[GGA-PBEsol] Ag₃P₇Sn (space group P2₁/m, monoclinic), (010)-oriented surface, 16.5 Å thin film: surface formation energy = 0.98 J m-2